Simulation summary

## (11-20) AlPtLa2 surface (R3m, no. 160), 11.3 Å thick film
DFT-PBEsol results
surface energy: 1.2 J/m^2